Computed values

In7GaSe8 [Cm], sheet, 1 layer by rVV10 → hole effective mass m_h* harmonically averaged over directions 3.616 m₀
IrCo4Ag3 [P3m1], (11-20) surface, 6.7 Å film by BLYP → density of states N(E) averaged over approximately E_F ± 0.2 eV 0.914 states/eV per atom, spin polarization ratio near the Fermi energy -49.45 %, maximum spin magnetic moment on a single atom 1.945 μB
La6Pd12PtZn4 [Im-3m], far pair by HISS → density of states N(E) averaged over approximately E_F ± 0.4 eV 0.316 states/eV per atom
Zr₇As₄ [P1̄], Bi(As) (site 4 of 4), on 1 of 16 sublattice sites by PBEsol → energy of substitution 2.17 eV
TiRh₃ [Pm3̄m], Sb(Rh), on 1 of 24 sublattice sites by LDA (VWN) → density of states N(E) averaged over approximately E_F ± 0.4 eV 0.802 states/eV per atom
Pt₇ZnSi₂ [I4/mmm], Ag(Pt) (11-fold site), on 1 of 21 sublattice sites by SG4 → density of states N(E) averaged over approximately E_F ± 0.4 eV 0.387 states/eV per atom
(0 0 1)-oriented MgY₂F₈ surface [C2/m], thickness t = 4.3 Å by PBEsol → ionization potential (IP) 9.36 eV
(1 1 0)-oriented Ta₂AuAl surface [P4/mmm], thickness t = 4.0 Å by LDA → E_vac − E_F 4.38 eV
BaSeS [Cmcm], 2D form, number of layers: 2 by HSEsol → calculated smallest direct gap 2.121 eV
pyrite-type PtN₂, Sb(Pt), on 1 of 16 sublattice sites by PBEsol → energy of substitution 2.43 eV
CsAgCl₂, (001) slab, thickness ≈ 11 Å by optB88-vdW → electron affinity 2.90 eV
2H-Ag, Li(Ag), on 1 of 36 sublattice sites by r²SCAN → density of states N(E) averaged over approximately E_F ± 0.4 eV 0.265 states/eV per atom
UB₂O₆ [C2/c] by HSE12s → calculated electronic band gap 5.41 eV
Ir₂Ni [Immm] by r²SCAN → density of states N(E) averaged over approximately E_F ± 0.2 eV 1.053 states/eV per atom, mean carrier speed at the Fermi energy 3.809 10⁵ m/s
KPrTe₂ [R3̄m] by HSE06+SOC → maximum spin magnetic moment on a single atom 1.836 μB, maximum absolute site-resolved orbital moment m_orb 2.755 μB
Cu₄Sn [P4/nbm] by SCAN → calculated electronic band gap 0.00 eV
(112̄0)-oriented Zr₂GaC surface [R3m], thickness t = 4.9 Å by r²SCAN → mean nearest-neighbour (NN) spacing 2.295 Å, slab thickness d between the centres of the outermost atoms 3.323 Å, minimum nearest-neighbour distance 2.136 Å
NiGe [P4/nmm], Pt substituting for Ni, 1 in 16 by HSE06 → density of states N(E) averaged over approximately E_F ± 0.4 eV 0.241 states/eV per atom
Ni3InSnS2 [R-3m], Zn substituting for In, 1 in 4 by SCAN+rVV10 → density of states N(E) averaged over approximately E_F ± 0.4 eV 0.429 states/eV per atom
(101̄1)-oriented RaCa₂Sb₂ surface [P3̄m1], thickness t = 11.9 Å by PBEsol → E_surf 0.40 J/m^2
ordered Mg₀.₂₅Cd₀.₇₅Te [I4̄2m], neutral V(Mg), 40-atom supercell, elemental reference states by PBEsol (remark: doubtful) → defect formation enthalpy ΔH_f 3.38 eV
Hf₃Si₂ [P4/mbm], Nb(Hf) (6-fold site), 2.78% Nb substitution by HISS → density of states N(E) averaged over approximately E_F ± 0.4 eV 0.446 states/eV per atom
HfNi₄Au [F4̄3m], Pd(Ni), on 1 of 16 sublattice sites by r²SCAN → energy of substitution 0.10 eV
(112̄0)-oriented ordered Mg₀.₂₅Cd₀.₂₅Hg₀.₅Te surface [R3m], thickness t = 9.2 Å by HSE06 → electron affinity 3.84 eV
SrAg6Zn6 [C2/m], neutral Zn vacancy (site 1 of 3), 26-atom cell by r²SCAN → average outward movement of the atoms coordinating the defect site -0.001 Å, greatest distance moved by any host atom 0.148 Å
Sn₂O₃ [C2/m], neutral V(O) (site 1 of 3), supercell of 30 atoms, under oxygen-rich conditions by MACE-MPA-0+D3(BJ) (machine-learned potential) (remark: doubtful) → defect formation enthalpy ΔH_f 3.54 eV
HgNO₃I [Pnma], 2D form, layer number N = 1 by r2SCAN+D3(BJ) → electron affinity 3.97 eV
ordered YAs₀.₇₅Sb₀.₂₅ [Cmmm], neutral V(As) (site 1 of 2), 32-site supercell by optB88-vdW → density of states N(E) averaged over approximately E_F ± 0.4 eV 0.198 states/eV per atom
ordered W₀.₅Mo₀.₅STe [P2/m] by SCAN+rVV10 (remark: doubtful: it includes the strain energy of another functional's geometry) → ΔH_f -0.48 eV atom⁻¹
B11 TiAu [P4/nmm], As(Ti), on 1 of 16 sublattice sites by HSE06 → energy of substitution 0.93 eV
Zn₁₁CdS₂Se₁₀ [P1], dopants close together by HISS → calculated largest gap near E_F 2.797 eV, calculated energy gap between occupied and unoccupied states 2.797 eV
TaWSe4 [Pmma], sheet, 1 layer by HISS → density of states N(E) averaged over approximately E_F ± 0.2 eV 0.344 states/eV per atom